Computed values

HISS predicts that an interstitial hydrogen atom neighboring a silicon monovacancy in zinc-blende Si0.5Ge0.5 in F-43m (ordered alloy, total magnetic moment 2 μB for q = -1 and 1 μB for q = -2) (remark: the spin is unsure) has a ΔQ (-1/-2) of 2.60 amu^½ Å and a maximum atomic displacement between charge states -1 and -2 of 0.14 Å.
hybrid DFT (HSE06) gives interstitial O near the interface of HfO2/SiO2 on Si(110) (1.1 Å into the amorphous HfO2 from interface 3, the second interface of SiO2 with HfO2, bonded to 3 Hf + 1 O at charge 0, bonded to 2 Hf at charge -2) (remark: one site in one model; one charge is only metastable; its depth differs with its charge; this method missed its lab check; includes rebonding) a ΔQ (0/-2) of 16.6 amu^½ Å.
DFT (r2SCAN) predicts that Fe on Ti's site in rutile TiO2 in P42/mnm (net spin 4 μB at charge 0 and 5 μB at charge -1) (remark: depends on the cell's size) has a ΔQ (0/-1) of 1.95 amu^½ Å and a maximum atomic displacement between charge states 0 and -1 of 0.13 Å.
HISS predicts that an interstitial hydrogen atom neighboring a silicon-on-nitrogen antisite in beta-N4Si3 in P6_3/m (on N bonded to 3 Si at 1.74 Å on average, magnetization 0 μB per cell at charge +2 and 1 μB per cell at charge +1, not the lowest-energy form at charge +2) (remark: one charge is never the lowest (negative U); the pair isn't bound at some charges) has a ΔQ (+2/+1) of 2.98 amu^½ Å and a maximum atomic displacement between charge states +2 and +1 of 0.37 Å.
HISS gives a cadmium-on-titanium substitution in antiferrodistortive O3SrTi (total spin moment of 0 μB in the 0 charge state and 1 μB in the -1 charge state) (remark: one charge is never the lowest (negative U); depends on the cell's size; may include a distortion of the host itself) a ΔQ (0/-1) of 5.44 amu^½ Å and a maximum atomic displacement between charge states 0 and -1 of 0.61 Å.
HISS predicts that an interstitial hydrogen atom neighboring a zinc-on-indium substitution in c-In2O3 (on In bonded to 6 O at 2.19 Å on average, magnetization 1 μB per cell at charge +1 and 0 μB per cell at charge 0, not the lowest-energy form at charge +1) has a ΔQ (+1/0) of 3.46 amu^½ Å and a maximum atomic displacement between charge states +1 and 0 of 0.30 Å.
DD-r2SCAN gives B on Si's site next to interstitial Mn in diamond cubic Si in Fd-3m (net spin 5 μB at charge +1 and 4 μB at charge 0) a ΔQ (+1/0) of 0.90 amu^½ Å and a maximum atomic displacement between charge states +1 and 0 of 0.06 Å.
DFT (r2SCAN) predicts that a fluorine-on-oxygen substitution in cubic O3Y2 in Ia-3 (M_tot = 1 μ_B at q = 0, M_tot = 0 μ_B at q = -1, metastable state at q = -1) (remark: one charge would lose its carrier to a band) has a ΔQ (0/-1) of 1.97 amu^½ Å and a maximum atomic displacement between charge states 0 and -1 of 0.12 Å.
DD-r2SCAN predicts that a mercury-on-germanium substitution in rutile GeO2 (total spin moment of 0 μB in the +2 charge state and 1 μB in the +1 charge state) has a ΔQ (+2/+1) of 1.14 amu^½ Å and a maximum atomic displacement between charge states +2 and +1 of 0.12 Å.
hybrid DFT (HSE06) gives H interstitial in the interfacial region of amorphous SiO2 on the (-201) surface of β-Ga2O3 (1.5 Å deep in the amorphous SiO2 measured from interface #2, number of bonds: 1 to O for charge +1 e, 1 to Ga for charge -1 e) (remark: one site in one model; this method missed its lab check; includes rebonding) a ΔQ (+1/-1) of 11.2 amu^½ Å.
HISS predicts that S on O's site next to a vacancy of O in wurtzite ZnO in P63mc (net spin 1 μB at charge +1 and 0 μB at charge 0) (remark: one charge is never the lowest (negative U)) has a ΔQ (+1/0) of 5.29 amu^½ Å and a maximum atomic displacement between charge states +1 and 0 of 0.33 Å.
DD-r2SCAN gives a molybdenum-on-silicon substitution in 3C-CSi (total spin moment of 0 μB in the +2 charge state and 1 μB in the +1 charge state) a ΔQ (+2/+1) of 0.58 amu^½ Å and a maximum atomic displacement between charge states +2 and +1 of 0.05 Å.
DFT (r2SCAN) gives an oxygen monovacancy neighboring an aluminum-on-gallium substitution in β-Ga2O3 (O site with 3 Ga neighbours at a mean 1.91 Å and Ga site with 6 O neighbours at a mean 2.00 Å, magnetic moment 1 μ_B at q = +1 and 0 μ_B at q = 0, metastable configuration at q = 0) (remark: one charge is never the lowest (negative U); the pair isn't bound at some charges) a ΔQ (+1/0) of 5.16 amu^½ Å and a maximum atomic displacement between charge states +1 and 0 of 0.51 Å.
DD-r2SCAN predicts that interstitial H in zinc-blende GaP in F-43m (net spin 1 μB at charge 0 and 0 μB at charge -1, in a metastable form at charge -1) (remark: one charge is never the lowest (negative U)) has a ΔQ (0/-1) of 2.44 amu^½ Å and a maximum atomic displacement between charge states 0 and -1 of 0.24 Å.
hybrid DFT (HSE06) predicts that an osmium-on-magnesium substitution in MgO in Fm-3m (total spin moment of 0 μB in the 0 charge state and 1 μB in the -1 charge state) has a ΔQ (0/-1) of 2.09 amu^½ Å and a maximum atomic displacement between charge states 0 and -1 of 0.26 Å.
hybrid DFT (HSE06) predicts that Na_i point defect near the SiO2-on-Si3N4 interface (site in a-Si3N4 at 4.4 Å from interface no. 2, coordinated by 4 N in the +1 state and by 4 N in the -1 state) (remark: one site in one model; this method missed its lab check; includes rebonding) has a ΔQ (+1/-1) of 7.5 amu^½ Å.